HSE12 predicts that CaScCu2Ge2 [P-3m1, #164] has an incompressibility of 74 GPa.

hybrid DFT (HSE06) predicts that Mg2Zn3S4Te [R3m, #160] (-1.5% equibiaxial strain in (0001)) has a calculated direct band gap of 1.056 eV, a strain energy E_s of 3.868 meV per atom and a half-trace of the in-plane stress tensor (compression negative) of -1.848 GPa.

BEEF-vdW predicts that HfWN2 [P-6m2, #187] has a near-Fermi-level density of states (DOS, window half-width ≈ 0.4 eV) of 0.426 states/eV per atom.

DFT (PBEsol) gives NbRuSi [P4/nmm] (on the lattice of NbCoSi) a ρλ along the c-axis of 18.17 10⁻¹⁶ Ω m².